With TASK, we obtain for V_O–S complex near the a-HfO2/a-In2O3 interface (2.0 Å from interface 1 on the amorphous HfO2 side) (remark: one site in one model; one charge is only metastable; the same calculation in HSE06 missed its lab check) an E(+4/+3) − E_V, with E_V of amorphous In2O3 of 2.09 eV.